Computed values

* polar Pca2₁ phase of HfO2 with 6.25 cat.% La and 3.12 cat.% W, at zero stress, one Hf29La2WO64 SQS realization, spatially uniform switching, roles of polar and spacer layers exchanged: r²SCAN+rVV10 mean displacement of the anion sublattice relative to the cation sublattice 0.565 angstrom, mean effective charge of an anion over its switching displacement -1.95 e
* ZnO (space group P63mc), Te on O's site at the prismatic stacking fault on (11-20), with a shift of 1/2[1-101], charge 0: HSE06 on r²SCAN geometries (remark: not checked against measurements) segregation energy at the site closest to the fault plane (negative = bound) -0.642 eV
* m-ZrO2, Cl dopant on an O site (ClO), lowest-energy configuration for each charge state: DD-r²SCAN (remark: not checked against measurements) V_rel (q = -1, EF = VBM) 7.1 Å3, defect relaxation volume in charge state -1 at EF = E_CBM 6.8 Å3, slope of defect formation energy vs. (001) biaxial tensile strain, charge state -1, Fermi level at VBM -293 meV/%, strain coefficient of the formation energy for uniaxial stress along [100], tension positive, charge state q = -1, EF = VBM -63 meV/%
* BaTiO3 perovskite containing 1 barium vacancy and 1 oxygen vacancy per 8 formula units, lowest-energy configuration found, zero stress, space group Cm, pseudocubic axes with a ≤ b ≤ c: DFT-LDA (remark: the same calculation in r2SCAN+rVV10 missed its lab check; the cell is polar, so this may be a frozen ferroelectric's response) frequency of the a-polarised soft phonon 68 1/cm, soft-mode frequency along the b axis 68 1/cm, soft-mode frequency along the c axis 161 1/cm, relative weight of the soft mode in the phonon part of the permittivity (E ∥ a) 0.21, soft-mode fraction of the ionic dielectric tensor component ε_ion,bb 0.21, soft-mode fraction of the ionic dielectric tensor component ε_ion,cc 0.12
* the reaction Ir(CH2CHCH2)2* → Ir(CH2CHCH2)(CH2CCH2)* + H* on Ir(111): harmonic transition-state theory on rev-vdW-DF2 (remark: this method missed its lab check on barriers; the barrier may be far too high, as the path may not begin at the reactant's lowest pose) 200 °C forward rate constant, log10(k/s⁻¹) 9.0, 300 °C forward rate constant, log10(k/s⁻¹) 9.8, 400 °C forward rate constant, log10(k/s⁻¹) 10.3, log10 of the reverse rate constant in s⁻¹ at 300 °C, per site at unit coverages 6.3
* HfO2 (Pca2₁) doped with Ce at 6.25% of the cation sublattice, uniform switching through the tetragonal structure, (111) film, ε_biax = +1%, one quasirandom Hf30Ce2O64 cell: GGA-PBEsol (remark: not checked against measurements) ΔEsw (switching barrier) 61.4 meV per formula unit, energy of the polarization-reversed state with respect to the starting state, for a fixed dopant arrangement 0.1 meV per formula unit, spontaneous polarization Ps (half the switched charge along c) 49.5 μC/cm2
* BeAu2 (space group I4/mmm, No. 139): HSE (remark: not checked against measurements) ρλ along the a axis at constant λ 8.60 ×10⁻¹⁶ Ω m², ρ₀λ product along c (constant mean free path approximation) 8.64 ×10⁻¹⁶ Ω m², (ρ₀λ)_avg, average over transport directions, constant mean free path 8.61 ×10⁻¹⁶ Ω m²
* Ca and Si co-doped wurtzite GaN (16.7% and 16.7% of cation sites, respectively), single-domain (0001) epitaxial film, -2% biaxial strain, alloy modeled by one Ga32Ca8Si8N48 SQS: r²SCAN (remark: the same calculation in r2SCAN+rVV10 missed its lab check; functionals disagree widely) d33,eff of a clamped film along the film normal 0.62 pm/V
* Si-H bond breaking in SiHF2-H (etch species: OH⁻, solvent: water), microsolvated by 3 extra waters, 1 mol/L etchant, associative route, not the most favorable path found: ωB97M-V/SMD//B3LYP-D4 (remark: this method missed its lab check; rough, as a constrained structure stands in for a saddle) Gibbs energy of activation at 25 °C taken as the largest increase from the reactants or any preceding minimum 89.8 kJ/mol
* Sr and Zr co-doped wurtzite GaN (25% and 25% of cation sites, respectively), fully relaxed, single Ga24Sr12Zr12N48 SQS: r²SCAN (remark: not checked against measurements) longitudinal acoustic velocity along c (open circuit) 5.51 km/s
* loss of a C atom from CNH* to the Si-terminated TaSi2(10-12) surface, leaving NH* + C*: rev-vdW-DF2 (remark: not checked against measurements; the surface itself rearranges) reaction energy with each species adsorbed separately -0.50 eV
* α-quartz SiO2 (space group P3_221, No. 154), Fe dopant on a Si site (FeSi), charge +1, spin 3/2, about C2 symmetry, nucleus: Si with 4 O at 1.60 to 1.69 Å, 3.13 Å from the atom with the most spin, mean of 2 alike: DD-PBE0 on HSE06 geometries net unpaired spin inside the atomic Voronoi polyhedron 0.010 electrons